Calculated properties

α-VNaO₂
functional: r2SCAN
E_f: -2.4 eV per atom

AlBeAsTe [No. 186]
functional: r2SCAN
E_f: -0.5 eV per atom